Formula, System, Functional, Remark, Result
4H-SiC channel with an a-La0.8P0.2O1.7 dielectric, -, r2SCAN with hybrid band edges, a learned potential made the glass; this method failed a lab check: barrier for electrons, electron barrier 1.181 eV
BeO (11-20) (P63mc) grown on BAs (110) (F-43m), -, r2SCAN+rVV10 with HSE06 band edges, -, valence offset (film less substrate) -4.47 eV; conduction offset (film less substrate) 3.37 eV
Pnma Sb2S3(100) on Pnma YF3(010), -, r2SCAN+rVV10, -, work of separation 0.29 J/m²; shortest distance across 2.84 Å; interface dipole -0.57 eV
Ta3N5 (110) (Cmcm)/CaTiO3 (010) (Pnma) interface, -, r2SCAN+rVV10, -, work of separation 1.82 J/m²; shortest distance across 1.93 Å; interface dipole 0.38 eV
Ag (111) on top of ε-TaN-type TaN (10−11), -, r2SCAN+rVV10, -, work of separation 2.03 J/m²; work of adhesion (at most twice the metal's surface energy) 2.03 J/m²; contact angle 51 degrees; spacing 1.88 Å
"junction between AlGaN (12.5% Al) and In0.1875Al0.25Ga0.5625N, coherently strained to (10−10)-oriented Al0.125Ga0.875N", -, HSE06+SOC, this method failed a lab check: barrier for holes, hole barrier from the first layer into the second -0.050 eV
Si channel with an a-B0.6Hf0.4O1.46N0.16 dielectric, -, r2SCAN, a learned potential made the glass; this method failed its lab check, insulator density 5.072 g/cm³; insulator's optical permittivity 3.084
film of FeB4 on AlGaN2 (0001), -, r2SCAN with HSE06 band edges, this method failed its lab check, electron barrier 1.54 eV; hole barrier 2.64 eV
TlI (001) (Cmcm) grown on P (010) (Cmce), -, r2SCAN+rVV10 with HSE06 band edges, -, valence offset (film less substrate) -0.95 eV
"crystalline Zn3Ag gate electrode on a-Al2O3, interfacial oxygen 2 nm⁻²", -, r2SCAN, a learned potential made the glass, work function of the parted electrode 4.857 eV; unrelaxed work of separation 1.754 J/m²
substitutional W on the Ni site at the NiSi2(110)/Si(110) interface, 1.59×10¹⁴ per cm², r2SCAN, another sort of site lies lower; a nearly equal site gives another shift; an idealized interface; this method failed its lab check, "energy relative to the main interface site (as an interstitial, in the interior of Si) 2.12 eV; energy relative to the main interface site (in place of Ni, in the first atomic layer of NiSi2) 0.10 eV; energy relative to the main interface site (in place of Si, in the first atomic layer of NiSi2) -0.35 eV; energy relative to the main interface site (as an interstitial, in the interface) -0.36 eV; energy relative to the main interface site (in place of Ni, in the second atomic layer of NiSi2) 0.00 eV; energy relative to the main interface site (in place of Ni, in the interior of NiSi2) -0.24 eV"
HfS2 monolayer in contact with RuAl (110), -, r2SCAN+rVV10 with HSE06 band edges, "the sheet didn't stay whole; this method failed a lab check: a barrier's change between two contacts, against spectra", electron barrier 0.505 eV; hole barrier 1.548 eV